First-principles data

When a surface O atom (bonded to 3 Al; accepting an H bond from O; 2.9 Å below the adsorbate-free surface's top heavy atom) beside intact adsorbed GaCl3 on amorphous Al2O3 with 7.2 OH per nm² (coverage 0.90 per nm²) is calculated with r2SCAN ΔSCF on r2SCAN+rVV10 geometries (remark: its lab check passed, but had no case like this; one small patch, and a learned potential made the glass; the surface is metastable, as it has a lower form; a bond of the surface opens), the oxygen 1s ionisation energy referred to the adsorbate-free surface's vacuum level after calibration against a single measured line is 535.93 eV, the O 1s CLS relative to the substrate component is -0.10 eV, the initial-state part of BE(O 1s) − BE(substrate O 1s) is -0.16 eV and the core-hole screening contribution to the O 1s BE shift relative to the substrate signal is 0.06 eV.
We ran HSE06 ΔSCF on r2SCAN+rVV10 geometries on a surface O atom (bonded to 2 Si, and to Hf of the adsorbate; 0.7 Å below the adsorbate-free surface's top heavy atom) beside intact adsorbed Hf(MeCp)2Me(OMe) on dried amorphous SiO2 substrate with exposed, strained silicon sites and 1.4 × 10¹⁴ free OH groups per cm² (coverage 0.69 per nm²) (remark: its lab check passed, but had no case like this; one small patch, and a learned potential made the glass; the surface is metastable, as it has a lower form) and found that its oxygen 1s ionisation energy referred to the adsorbate-free surface's vacuum level after calibration against a single measured line is 536.86 eV and its O 1s CLS relative to the substrate component is -1.30 eV.
We ran HSE06 ΔSCF on r2SCAN+rVV10 geometries on a surface O atom (bonded to 2 Hf, and to Hf of the adsorbate; 0.7 Å below the adsorbate-free surface's top heavy atom) beside the adsorbed product of the step O-H* + O-Hf(C5H5)(NMe2)2* → (O)2Hf(C5H5)(NMe2)* + HNMe2 (earlier: HfCp(NMe2)3 binds at O-H and loses NMe2 as HNMe2) on hydroxylated (-111) surface of monoclinic HfO2 with 2.3 terminal and 2.3 bridging OH groups per nm² (coverage 0.76 per nm²) (remark: its lab check passed, but had no case like this; the product may have lower forms) and found that its oxygen 1s ionisation energy referred to the adsorbate-free surface's vacuum level after calibration against a single measured line is 534.79 eV and its O 1s CLS relative to the substrate component is -0.41 eV.